| crystal | space group | method | min. optical phonon freq. at Γ (imag. as negative) [cm-1] | average ε∞ | n_avg (long-wavelength limit, mean over directions) | extraordinary minus ordinary refractive index |
|---|---|---|---|---|---|---|
| La2ZnHfO6 | R-3 | DFT (PBEsol) | -58.86 | 5.082 | 2.254 | -0.121 |